DFT results

| formula | method | result |
|---|---|---|
| {Ca9Y3}[Sc8](Si9Al3)O48:Ce | VASP (LDA) | energy of the emitted photon 2.408 eV; phonon broadening at 300 K 247 meV |
| Ce center in the {Ca11Y1}[Al4Sc3Mg1](Si9Ge3)O48 lattice | ΔSCF with PBEsol | energy of the emitted photon 2.497 eV |